Calculated properties

When TiSiC2 [R3m] is calculated with PBEsol, the lattice constant a is 3.173 angstrom, the cell parameter along the c axis is 16.00 angstrom, the volumetric mass density is 3.568 g cm⁻³, the mean nearest-neighbour distance is 1.930 angstrom and the minimum interatomic distance is 1.903 angstrom.
We ran MACE-MPA-0+D3(BJ) (machine-learned potential) on AlB2N3 [Cmc21] and found that its cell volume per atom is 7.1 Å^3/atom.